Within GGA-PBE, the (11-20) facet of trigonal Zn2SrAsSb [P3m1, No. 156] (8.7 Å thick film) is found to have an E_vac − E_CBM of 3.06 eV.
Within GGA-PBEsol, the (010) facet of MnP-type zirconium monotelluride (3.7 Å thick film) is found to have a mean nearest-neighbour distance of 2.879 Å, a separation of the film's two opposite outermost atomic planes of 2.767 Å and a closest atom–atom distance of 2.879 Å.
triclinic Al2InYSc2N6 [P1, No. 1] was studied in PET-OMAD-S (machine-learned potential), where its B_0 equals 146 GPa.
La4Hf3TiO14 [R-3m] was studied in GGA-PBEsol, where its calculated energy gap equals 3.29 eV.
The (11-20) facet of CuPt-ordered GaAlAs2 (4.0 Å thick film) was studied in r²SCAN (remark: doubtful: it includes the strain energy of another functional's geometry), where its surface energy equals 0.63 J m-2.
triclinic SnSi2GeO8 [P-1, No. 2] was studied in rigid-ion Morse (force field), where its modulus of rigidity (Hill average) equals 137.9 GPa, its Young's modulus E in the Hill approximation equals 354.3 GPa, its maximum zone-centre phonon frequency ω_max of the modelled cell equals 971.2 cm-1, its E_mix (ref. SnGe3O8 and SnSi3O8, both C2/m) equals 5.589 meV atom⁻¹, its Hill-averaged Poisson ratio equals 0.284 and its aggregate compressional wave velocity V_P equals 9.126 km s⁻¹.
Within r²SCAN, orthorhombic Na9SbP2 [Immm, No. 71] is found to have an electron band mass of 0.13 mₑ.
Within SevenNet-0 (machine-learned potential), monoclinic molybdenum chromium silicide MoCrSi2 [P21, No. 4] is found to have a ΔH_f of -0.48 eV atom⁻¹.
A neutral As vacancy in Al3As2Sb [I-4m2] (54-atom cell) was studied in r²SCAN, where its average outward relaxation of the first-neighbor shell around the defect equals -0.164 Å and its largest atomic shift in the host crystal equals 0.274 Å.
Within optB88-vdW, a 2D sheet of 1T-hafnium disulfide (3 monolayers) is found to have an ionization potential of 6.56 eV.
Within GGA-PBE, tetragonal indium aluminum arsenide In2AlAs3 [I-4m2, No. 119] is found to have an a of 4.263 Å, a cell parameter along the c axis of 18.09 Å, a crystallographic density D_x of 4.862 g/cm³, a mean nearest-neighbour distance of 2.586 Å and a closest atom–atom distance of 2.518 Å.
The (001) facet of orthorhombic MgPb intermetallic [Pmma, No. 51] (5.3 Å thick film) was studied in GGA-PBEsol, where its work function Φ equals 4.05 eV.
monoclinic In4Te2SeS [Pm, No. 6] was studied in PBE0+D4, where its calculated min. direct gap equals 1.597 eV.
The neutral chromium vacancy (VCr) in tetragonal CrN (chromium nitride) [I4/mmm, No. 139] (32-atom cell, Cr-rich growth conditions) was studied in LAK (remark: doubtful: it includes the strain energy of another functional's geometry), where its formation enthalpy equals 3.92 eV.
Within GGA-PBE, V substituting for Zr (site 1 of 2) in HfZr3O8 [Immm] (1 in 6) is found to have a total magnetic moment per cell of 1 μ_B and a maximum site-projected spin moment of 0.832 μ_B.
The neutral sulfur vacancy (VS) in tetragonal Cd2SeS [P-4m2, No. 115] (supercell size: 32 atoms) was studied in GGA-PBEsol, where its average outward relaxation of the first-neighbor shell around the defect equals -0.270 Å and its largest atomic shift in the host crystal equals 0.625 Å.